First-principles data

MoW5CoIr in Pmm2, No. 25 was studied in PET-OMat-S (machine-learned potential), where its energy of formation equals 0.06 eV/atom.
BiSi2NbO8 (100) in I-4m2, No. 119 (t_film = 10.2 Å) was studied in SevenNet-0 (machine-learned potential), where its surface energy equals 0.36 J/m2.
MoNi in P4/nmm, No. 129 was studied in PBE, where its energy of formation equals 0.08 eV/atom.
Within vdW-DF2, the (0001) surface of C40 TaSi2 in P6422 (8.7 Å film) is found to have a work function of 4.16 eV. Experiment gives TaSi2 (P6222) a work function of 4.71 eV (298 K).